First-principles data

When the Zn3S2Se (11-20) surface (#156) (5.8 Å slab) is calculated with PBE0@PBE, the calculated VBM–CBM gap is 3.99 eV. We ran PBEsol on Al5Cu3Ir (#44) and found that its calculated VBM–CBM gap is 0.00 eV. In the lab, Y2O3 (Ia-3) shows a band gap of 5.6 eV (approximate value). When yttrium oxide (#167) is calculated with PBEsol, the calculated VBM–CBM gap is 4.42 eV. We ran r2SCAN on the ordered CdSe0.5Te0.5 (11-20) surface (#156) (9.1 Å slab) and found that its calculated VBM–CBM gap is 1.84 eV. When the LiAuTe4 (010) surface (#13) (8.8 Å slab) is calculated with PBEsol, the calculated VBM–CBM gap is 0.64 eV. When a sheet of Bi4O4Cl3Br (#38) (1 ML) is calculated with HSE06, the calculated VBM–CBM gap is 3.62 eV. Experiment gives CsTlCl3 (perovskite) an optical gap of 2.5 eV (approximate value). We ran PBEsol+D3 on CsTlCl3 (Fm-3m) and found that its calculated VBM–CBM gap is 0.93 eV. We ran HSE06 on the CsNC (010) surface (#38) (14.4 Å slab) and found that its calculated VBM–CBM gap is 5.87 eV.